First-principles data

formula & space group & system & functional & result \\
\hline
tetragonal KMnCl3 (potassium manganese chloride) & I4/mcm, no. 140 & O replacing Cl (O_Cl) (2-fold site), 1 in 24 & r²SCAN & energy of substitution 1.15 eV \\
hexagonal HfTiSn & P63/mmc, no. 194 & - & PBEsol+DMFT & largest lasting magnetic moment of any d shell in the paramagnetic regime 0.246 μB; instantaneous d-shell moment (maximum over sites) 1.603 μB; quasiparticle mass enhancement factor m*/m_b 1.204 \\